{"formula": "amorphous multicomponent oxide with In, Ga and Zn cations in a mole ratio of 1:1:4", "case": "Zn atom (bonded to 4 O; 3.91 Å from the defect) at an O vacancy holding one H (charge -1; as H on metal; the missing O was bonded to 4 Zn; nearest metals Zn at 1.1 Å, Zn at 1.6 Å, Zn at 2.2 Å, Zn at 3.2 Å and Zn at 3.3 Å)", "xc": "DFT-r2SCAN", "remark": "not checked against measurements; a learned potential made the glass; metals trap two of the electrons, and in HSE06 such forms are almost never as stable as charge +1; includes a lasting rearrangement of the glass; without the cell's charged background, about 0.2 eV higher per unit of positive charge; with the core hole its sign may differ", "initial-state Zn 1s core-level binding energy shift relative to the Zn average in the defect-free film [eV]": -0.21, "Zn 1s BE shift (initial state only, same atom, defective minus pristine) [eV]": -0.17}
{"formula": "amorphous InGaZnO₄ quenched at 3 K/ps", "case": "Zn atom (neighbours O at 1.90, 1.98 and 2.04 Å; H at 1.74 Å; nearest metal Ga at 2.85 Å; 1.74 Å from the defect) at an O vacancy holding one H (charge +1; as H on metal; the missing O was bonded to 2 In and 1 Zn; nearest metals Zn at 1.8 Å, In at 2.1 Å, In at 2.1 Å, Ga at 3.3 Å and Zn at 3.5 Å)", "xc": "DFT-r2SCAN", "remark": "not checked against measurements; a learned potential made the glass; without the cell's charged background, about 0.2 eV higher per unit of positive charge; with the core hole its sign may differ", "initial-state Zn 1s core-level binding energy shift relative to the Zn average in the defect-free film [eV]": 1.07, "Zn 1s BE shift (initial state only, same atom, defective minus pristine) [eV]": 1.01}
{"formula": "a-InZnO (In:Zn = 1:5)", "case": "Zn atom (bonded to 4 O; 3.99 Å from the defect) at interstitial H (charge +1; as a hydroxyl; nearest metals Zn at 2.4 Å, Zn at 2.4 Å, Zn at 2.4 Å, Zn at 2.5 Å and Zn at 2.5 Å)", "xc": "DFT-r2SCAN", "remark": "not checked against measurements; a learned potential made the glass; without the cell's charged background, about 0.2 eV higher per unit of positive charge; with the core hole its sign may differ", "initial-state Zn 1s core-level binding energy shift relative to the Zn average in the defect-free film [eV]": -0.32, "Zn 1s BE shift (initial state only, same atom, defective minus pristine) [eV]": -0.02}
{"formula": "amorphous multicomponent oxide with In, Ga and Zn cations in a mole ratio of 1:3:6", "case": "Zn atom (bonded to 4 O; 3.54 Å from the defect) at an O vacancy holding two H (charge 0; as two H on metals; the missing O was bonded to 1 Ga and 3 Zn; nearest metals Ga at 1.9 Å, Zn at 2.0 Å, Zn at 2.0 Å, Zn at 2.3 Å and Ga at 3.4 Å)", "xc": "DFT-r2SCAN", "remark": "not checked against measurements; a learned potential made the glass; with the core hole its sign may differ", "initial-state Zn 1s core-level binding energy shift relative to the Zn average in the defect-free film [eV]": 0.03, "Zn 1s BE shift (initial state only, same atom, defective minus pristine) [eV]": -0.11}
{"formula": "amorphous multicomponent oxide with In, Ga and Zn cations in a mole ratio of 1:4:1", "case": "Zn atom (neighbours O at 1.91, 1.99 and 2.03 Å; H at 1.72 Å; nearest metal Ga at 3.12 Å; 1.72 Å from the defect) at an O vacancy holding one H (charge +1; as H on metal; the missing O was bonded to 1 In and 2 Ga; nearest metals Zn at 2.0 Å, In at 2.3 Å, Ga at 2.7 Å, Ga at 3.1 Å and Ga at 3.4 Å)", "xc": "DFT-r2SCAN", "remark": "not checked against measurements; a learned potential made the glass; includes a lasting rearrangement of the glass; without the cell's charged background, about 0.2 eV higher per unit of positive charge; with the core hole its sign may differ", "initial-state Zn 1s core-level binding energy shift relative to the Zn average in the defect-free film [eV]": 0.44, "Zn 1s BE shift (initial state only, same atom, defective minus pristine) [eV]": -0.02}
{"formula": "a-InZnO (In:Zn = 1:1)", "case": "Zn atom (neighbours O at 1.92, 1.94, 2.06 and 2.24 Å; nearest metal Zn at 3.12 Å; 1.92 Å from the defect) at an O vacancy (charge +2; the missing O was bonded to 1 In and 3 Zn; nearest metals Zn at 1.9 Å, In at 2.1 Å, Zn at 2.2 Å, Zn at 3.1 Å and Zn at 3.2 Å)", "xc": "DFT-r2SCAN", "remark": "not checked against measurements; a learned potential made the glass; without the cell's charged background, about 0.2 eV higher per unit of positive charge; with the core hole its sign may differ", "initial-state Zn 1s core-level binding energy shift relative to the Zn average in the defect-free film [eV]": 0.69, "Zn 1s BE shift (initial state only, same atom, defective minus pristine) [eV]": 0.87}
{"formula": "amorphous multicomponent oxide with In, Ga and Zn cations in a mole ratio of 2:1:2", "case": "Zn atom (bonded to 5 O; 3.76 Å from the defect) at an O vacancy holding one H (charge -1; as H on metal; the missing O was bonded to 1 In, 1 Ga and 1 Zn; nearest metals Ga at 1.9 Å, Zn at 1.9 Å, In at 2.2 Å, In at 3.5 Å and Ga at 3.5 Å)", "xc": "DFT-r2SCAN", "remark": "not checked against measurements; a learned potential made the glass; it may ionize in a larger cell; metals trap two of the electrons, and in HSE06 such forms are almost never as stable as charge +1; without the cell's charged background, about 0.2 eV higher per unit of positive charge; with the core hole its sign may differ", "initial-state Zn 1s core-level binding energy shift relative to the Zn average in the defect-free film [eV]": -0.53, "Zn 1s BE shift (initial state only, same atom, defective minus pristine) [eV]": 0.08}
{"formula": "amorphous multicomponent oxide with In, Ga and Zn cations in a mole ratio of 5:1:6", "case": "Zn atom (bonded to 5 O; 3.81 Å from the defect) at an O vacancy (charge +2; the missing O was bonded to 4 In; nearest metals In at 1.7 Å, In at 2.1 Å, In at 2.3 Å, In at 2.5 Å and Zn at 3.2 Å)", "xc": "DFT-r2SCAN", "remark": "not checked against measurements; a learned potential made the glass; includes a lasting rearrangement of the glass; without the cell's charged background, about 0.2 eV higher per unit of positive charge; with the core hole its sign may differ", "initial-state Zn 1s core-level binding energy shift relative to the Zn average in the defect-free film [eV]": -0.08, "Zn 1s BE shift (initial state only, same atom, defective minus pristine) [eV]": -0.13}
{"formula": "amorphous In-Ga-Zn oxide (In:Ga:Zn = 1:1:2)", "case": "Zn atom (bonded to 5 O; 2.57 Å from the defect) at interstitial H (charge +1; as a hydroxyl; nearest metals Zn at 2.3 Å, Zn at 2.6 Å, Zn at 2.6 Å, In at 2.7 Å and In at 2.8 Å)", "xc": "DFT-r2SCAN", "remark": "not checked against measurements; a learned potential made the glass; without the cell's charged background, about 0.2 eV higher per unit of positive charge; with the core hole its sign may differ", "initial-state Zn 1s core-level binding energy shift relative to the Zn average in the defect-free film [eV]": -0.55, "Zn 1s BE shift (initial state only, same atom, defective minus pristine) [eV]": -0.22}
{"formula": "amorphous multicomponent oxide with In, Ga and Zn cations in a mole ratio of 1:2:1", "case": "Zn atom (bonded to 4 O; 2.58 Å from the defect) at interstitial H (charge -1; as a hydroxyl; nearest metals Zn at 2.4 Å, Ga at 2.5 Å, Zn at 2.6 Å, Ga at 2.7 Å and Zn at 2.7 Å)", "xc": "DFT-r2SCAN", "remark": "not checked against measurements; a learned potential made the glass; it may ionize in a larger cell; metals trap two of the electrons, and in HSE06 such forms are almost never as stable as charge +1; without the cell's charged background, about 0.2 eV higher per unit of positive charge; with the core hole its sign may differ", "initial-state Zn 1s core-level binding energy shift relative to the Zn average in the defect-free film [eV]": 0.54, "Zn 1s BE shift (initial state only, same atom, defective minus pristine) [eV]": 0.10}
{"formula": "a-InZnO (In:Zn = 1:3)", "case": "Zn atom (bonded to 4 O; 2.33 Å from the defect) at interstitial H (charge +1; as a hydroxyl; nearest metals Zn at 2.3 Å, In at 2.7 Å, Zn at 2.7 Å, Zn at 2.8 Å and In at 2.8 Å)", "xc": "DFT-r2SCAN", "remark": "not checked against measurements; a learned potential made the glass; without the cell's charged background, about 0.2 eV higher per unit of positive charge; with the core hole its sign may differ", "initial-state Zn 1s core-level binding energy shift relative to the Zn average in the defect-free film [eV]": 0.26, "Zn 1s BE shift (initial state only, same atom, defective minus pristine) [eV]": 0.12}
{"formula": "a-GaZnO (Ga:Zn = 5:1)", "case": "Zn atom (bonded to 4 O; 3.69 Å from the defect) at interstitial H (charge -1; as H on metal; nearest metals Ga at 1.6 Å, Ga at 2.5 Å, Ga at 2.8 Å, Ga at 3.0 Å and Ga at 3.3 Å)", "xc": "DFT-r2SCAN", "remark": "not checked against measurements; a learned potential made the glass; usually not the lowest form at this charge; without the cell's charged background, about 0.2 eV higher per unit of positive charge; with the core hole its sign may differ", "initial-state Zn 1s core-level binding energy shift relative to the Zn average in the defect-free film [eV]": -0.27, "Zn 1s BE shift (initial state only, same atom, defective minus pristine) [eV]": -0.20}
{"formula": "amorphous In-Zn oxide (In:Zn = 5:1)", "case": "Zn atom (bonded to 5 O; 2.90 Å from the defect) at interstitial H (charge -1; as H on metal; nearest metals In at 1.9 Å, In at 1.9 Å, Zn at 2.8 Å, Zn at 2.9 Å and In at 3.1 Å)", "xc": "DFT-r2SCAN", "remark": "not checked against measurements; a learned potential made the glass; usually not the lowest form at this charge; includes a lasting rearrangement of the glass; without the cell's charged background, about 0.2 eV higher per unit of positive charge; with the core hole its sign may differ", "initial-state Zn 1s core-level binding energy shift relative to the Zn average in the defect-free film [eV]": 0.11, "Zn 1s BE shift (initial state only, same atom, defective minus pristine) [eV]": 0.17}
{"formula": "amorphous multicomponent oxide with In, Ga and Zn cations in a mole ratio of 3:2:1", "case": "Zn atom (bonded to 5 O; 3.52 Å from the defect) at an O vacancy (charge +2; the missing O was bonded to 3 In and 1 Ga; nearest metals Ga at 2.1 Å, In at 2.3 Å, In at 2.4 Å, In at 2.8 Å and Zn at 2.9 Å)", "xc": "DFT-r2SCAN", "remark": "not checked against measurements; a learned potential made the glass; includes a lasting rearrangement of the glass; without the cell's charged background, about 0.2 eV higher per unit of positive charge; with the core hole its sign may differ", "initial-state Zn 1s core-level binding energy shift relative to the Zn average in the defect-free film [eV]": -0.38, "Zn 1s BE shift (initial state only, same atom, defective minus pristine) [eV]": -0.42}
{"formula": "amorphous multicomponent oxide with In, Ga and Zn cations in a mole ratio of 3:1:1", "case": "Zn atom (bonded to 4 O; to 5 O without the defect; 2.21 Å from the defect) at an O vacancy (charge +2; the missing O was bonded to 1 In and 3 Zn; nearest metals Zn at 2.2 Å, Zn at 2.6 Å, In at 2.7 Å, Zn at 2.7 Å and Zn at 3.3 Å)", "xc": "DFT-r2SCAN", "remark": "not checked against measurements; a learned potential made the glass; without the cell's charged background, about 0.2 eV higher per unit of positive charge; with the core hole its sign may differ", "initial-state Zn 1s core-level binding energy shift relative to the Zn average in the defect-free film [eV]": 0.34, "Zn 1s BE shift (initial state only, same atom, defective minus pristine) [eV]": 0.29}
{"formula": "amorphous Ga-Zn oxide (Ga:Zn = 1:5)", "case": "Zn atom (bonded to 4 O; 2.45 Å from the defect) at interstitial H (charge +1; as a hydroxyl; nearest metals Zn at 2.4 Å, Zn at 2.4 Å, Zn at 2.6 Å, Zn at 2.8 Å and Zn at 2.8 Å)", "xc": "DFT-r2SCAN", "remark": "not checked against measurements; a learned potential made the glass; includes a lasting rearrangement of the glass; without the cell's charged background, about 0.2 eV higher per unit of positive charge; with the core hole its sign may differ", "initial-state Zn 1s core-level binding energy shift relative to the Zn average in the defect-free film [eV]": 0.31, "Zn 1s BE shift (initial state only, same atom, defective minus pristine) [eV]": 0.17}
{"formula": "amorphous In-Ga-Zn oxide (In:Ga:Zn = 4:2:3)", "case": "Zn atom (bonded to 4 O; 3.02 Å from the defect) at interstitial H (charge -1; as H on metal; nearest metals In at 1.8 Å, Zn at 1.8 Å, Ga at 2.8 Å, In at 2.9 Å and Zn at 3.0 Å)", "xc": "DFT-r2SCAN", "remark": "not checked against measurements; a learned potential made the glass; usually not the lowest form at this charge; without the cell's charged background, about 0.2 eV higher per unit of positive charge; with the core hole its sign may differ", "initial-state Zn 1s core-level binding energy shift relative to the Zn average in the defect-free film [eV]": 0.13, "Zn 1s BE shift (initial state only, same atom, defective minus pristine) [eV]": -0.02}
{"formula": "amorphous multicomponent oxide with In, Ga and Zn cations in a mole ratio of 5:1:3", "case": "Zn atom (bonded to 5 O; to 4 O without the defect; 2.86 Å from the defect) at interstitial H (charge -1; as a hydroxyl; nearest metals Zn at 2.7 Å, In at 2.8 Å, In at 2.8 Å, In at 2.8 Å and Zn at 2.9 Å)", "xc": "DFT-r2SCAN", "remark": "not checked against measurements; a learned potential made the glass; it may ionize in a larger cell; metals trap two of the electrons, and in HSE06 such forms are almost never as stable as charge +1; includes a lasting rearrangement of the glass; without the cell's charged background, about 0.2 eV higher per unit of positive charge; with the core hole its sign may differ", "initial-state Zn 1s core-level binding energy shift relative to the Zn average in the defect-free film [eV]": -0.51, "Zn 1s BE shift (initial state only, same atom, defective minus pristine) [eV]": -0.13}
{"formula": "a-GaZnO (Ga:Zn = 1:2)", "case": "Zn atom (bonded to 4 O; 3.73 Å from the defect) at an O vacancy holding one H (charge -1; as H on metal; the missing O was bonded to 1 Ga and 3 Zn; nearest metals Zn at 1.5 Å, Zn at 1.6 Å, Zn at 1.8 Å, Zn at 2.0 Å and Zn at 3.3 Å)", "xc": "DFT-r2SCAN", "remark": "not checked against measurements; a learned potential made the glass; metals trap two of the electrons, and in HSE06 such forms are almost never as stable as charge +1; without the cell's charged background, about 0.2 eV higher per unit of positive charge; with the core hole its sign may differ", "initial-state Zn 1s core-level binding energy shift relative to the Zn average in the defect-free film [eV]": -0.19, "Zn 1s BE shift (initial state only, same atom, defective minus pristine) [eV]": -0.31}
{"formula": "amorphous multicomponent oxide with In, Ga and Zn cations in a mole ratio of 2:2:1", "case": "Zn atom (bonded to 4 O; 3.46 Å from the defect) at interstitial H (charge -1; as H on metal; nearest metals Zn at 1.7 Å, Ga at 1.7 Å, Ga at 3.1 Å, Ga at 3.4 Å and Zn at 3.5 Å)", "xc": "DFT-r2SCAN", "remark": "not checked against measurements; a learned potential made the glass; usually not the lowest form at this charge; without the cell's charged background, about 0.2 eV higher per unit of positive charge; with the core hole its sign may differ", "initial-state Zn 1s core-level binding energy shift relative to the Zn average in the defect-free film [eV]": 0.42, "Zn 1s BE shift (initial state only, same atom, defective minus pristine) [eV]": 0.27}